At the SevenNet-l3i5+D3(BJ) (machine-learned potential) level, In3Al2As5 [R3m] (at 3 GPa) (remark: without LO-TO splitting) shows a maximum zone-center phonon frequency (no LO-TO splitting) of 361 cm^-1.

According to r²SCAN, Al2AgTi [Fm-3m, No. 225] has an average volume per atom of 16.1 Å³ per atom.

At the GGA-PBEsol level, ZnHgCd2Te4 [Amm2, No. 38] shows a formation enthalpy of -0.31 eV atom⁻¹.

At the r²SCAN+D3(BJ) level, V3TaS4Se4 [P3m1, No. 156] shows an electronic DOS in a window of about ±0.4 eV centered on the Fermi energy of 0.301 states/eV per atom, a spin polarization near EF of 3.47 % and a maximum spin magnetic moment on a single atom of 1.075 μB.